Calculated properties

Formula & Case & Method & Remark & Shortest distance from P to its first shell of neighbours [Å] & Longest distance from P to its first shell of neighbours [Å] \\
\hline
cristobalite-type boron orthophosphate & +2% isotropic strain within the (100) plane & r²SCAN & doubtful & 1.529 & 1.531 \\